[r2SCAN meta-GGA] RbHgF3 [P6_3/mmc, hexagonal]: heat of formation = -2.15 eV/atom
[r2SCAN+rVV10] KMnOBr2 [P4/mbm, tetragonal]: heat of formation = -1.58 eV/atom
[GGA-PBEsol] SrPt2Si2 [I4/mmm, tetragonal]: heat of formation = -0.90 eV/atom
[r2SCAN meta-GGA] RhPdBe2 [Fm-3m]: heat of formation = -0.66 eV/atom
[r2SCAN+rVV10] K2Sn(BO3)2 [R-3m, rhombohedral]: heat of formation = -2.35 eV/atom
[r2SCAN meta-GGA] LiCd2Ga [Fm-3m, cubic]: heat of formation = -0.12 eV/atom
[HSE06 hybrid DFT] HgW2AsS3 [P-6m2]: heat of formation = -0.56 eV/atom
[r2SCAN+rVV10] SrBiO2Br [Cmcm]: heat of formation = -2.19 eV/atom